SOGGA gives CuAg in P6/mmm a c33 of 179.1 GPa, a c44 of 24.50 GPa, a Poisson's ratio (Hill) of 0.358, an isotropic aggregate VP of 4.199 km s⁻¹, a speed of sound (shear waves, polycrystal) of 1.977 km s⁻¹ and an elastic-constant Debye temperature TD of 263.3 K.

DFT (PBEsol) gives CsVOBr3Cl in P1 an incompressibility of 8 GPa.